| compound | space group | case | theory | change of the net moment by a vacancy [μB] |
|---|---|---|---|---|
| Y₆Cu₂Ag | Immm | neutral vacancy on the copper sublattice | r2SCAN | 0.16 |
| thiogallate-type cadmium thioaluminate | - | neutral vacancy on the sulfur sublattice | HSE06 | 0.00 |
| mullite-type Bi₂Al₄O₉ | - | neutral vacancy on the oxygen sublattice | r2SCAN | 0.00 |
| BaCa2RuO5 | Immm | neutral O vacancy | r2SCAN | 0.20 |